Calculated properties

Crystal, System, Theory, Remark, Arrhenius desorption activation energy of the intact molecule at 400 °C [eV], Decadic logarithm of the molecular desorption rate constant in s⁻¹ at 250 °C, Decadic logarithm of the molecular desorption rate constant in s⁻¹ at 400 °C, Decadic logarithm of the molecular desorption rate constant in s⁻¹ at 550 °C
amorphous SiO2 with 4.1×10¹⁴ OH/cm², "MoOCl4 adsorbed on a full inhibitor layer of ethanol (bound by EtOH + OH* → C2H5O* + H2O; 3.4 per nm²), less one molecule per cell,, 1.45 nm² supercell", transition-state theory on optB88-vdW//r2SCAN+rVV10, not checked against measurements; one patch of a glass that a learned potential made; the slab has a lower form; with estimated vibrations, 1.09, 7.7, 10.0, 11.5